DFT results

Within PBEsol, harmonic, Al<sub>2</sub>Au<sub>2</sub>Sr (I4/mmm) (element: Au) is found to have a one-dimensional root mean square displacement of gold atoms at 298 K (PBEsol) of 0.100 Å. Within PBEsol, harmonic, Hf3IrAu2Al3 (P-62m) (element: Au) is found to have a one-dimensional root mean square displacement of gold atoms at 298 K (PBEsol) of 0.066 Å.